{"formula": "Ca3WO6", "sg": "P21/c", "case": "electrons", "xc": "r²SCAN with spin–orbit coupling", "Seebeck coefficient at 600 K and a carrier concentration of 1e+18 cm⁻³ [μV/K]": -696, "Seebeck coefficient at 600 K and a carrier concentration of 1e+19 cm⁻³ [μV/K]": -498, "Seebeck coefficient at 600 K and a carrier concentration of 1e+20 cm⁻³ [μV/K]": -307, "Seebeck coefficient at 600 K and a carrier concentration of 1e+21 cm⁻³ [μV/K]": -148}
{"formula": "Ag2Sc2TiS6", "sg": "P-31m", "case": "holes in the valence band", "xc": "r²SCAN with spin–orbit coupling", "remark": "The undoped crystal's own electrons and holes change the coefficient by 10 μV/K or more up to 10¹⁸ per cm³ at 600 K and up to 10¹⁹ at 900 K, and the second set's often at heavier doping and lower temperature too. Those values hang on the gap, and on giving electrons and holes the same relaxation time. r2SCAN usually makes a gap too narrow. HSE06 gives these bands a gap of 1.23 eV", "Seebeck coefficient at 600 K and a carrier concentration of 1e+18 cm⁻³ [μV/K]": 623, "Seebeck coefficient at 600 K and a carrier concentration of 1e+19 cm⁻³ [μV/K]": 463, "Seebeck coefficient at 600 K and a carrier concentration of 1e+20 cm⁻³ [μV/K]": 278, "Seebeck coefficient at 600 K and a carrier concentration of 1e+21 cm⁻³ [μV/K]": 108}
{"formula": "double perovskite NaLaMgTeO6", "case": "free carriers (electrons)", "xc": "HSE06 with spin–orbit coupling", "Seebeck coefficient at 600 K and a carrier concentration of 1e+18 cm⁻³ [μV/K]": -493, "Seebeck coefficient at 600 K and a carrier concentration of 1e+19 cm⁻³ [μV/K]": -298, "Seebeck coefficient at 600 K and a carrier concentration of 1e+20 cm⁻³ [μV/K]": -124}
{"formula": "AuGe2S2", "sg": "C2/m", "case": "electrons", "xc": "HSE06 with spin–orbit coupling", "Seebeck coefficient at 600 K and a carrier concentration of 1e+18 cm⁻³ [μV/K]": 22, "Seebeck coefficient at 600 K and a carrier concentration of 1e+19 cm⁻³ [μV/K]": 22, "Seebeck coefficient at 600 K and a carrier concentration of 1e+20 cm⁻³ [μV/K]": 22, "Seebeck coefficient at 600 K and a carrier concentration of 1e+21 cm⁻³ [μV/K]": 12}